First-principles data

Mg2NiCu (Fm-3m), (110) surface, 8.7 Å film | r2SCAN | calculated band gap: 0.00 eV